Formula & Space group & Case & Theory & Result \\
\hline
alpha-RbN3 & - & Ra-on-Rb substitution (Ra_Rb), 1 in 8 & r2SCAN meta-GGA & cell parameter a 6.280 Å; unit-cell edge length c 7.626 Å; average distance from the dopant site to its 8 nearest neighbors 2.988 Å; relative variation of the volume per atom 1.457 % \\
monoclinic RbBeCl3 & C2/m, No. 12 & Ba-on-Rb substitution (Ba_Rb), 1 in 6 & HSE06 hybrid DFT & calculated largest energy gap near the Fermi level 6.215 eV; calculated HOMO-LUMO gap 0.078 eV; M_tot per cell 1 μB; maximum local spin moment 0.297 μB \\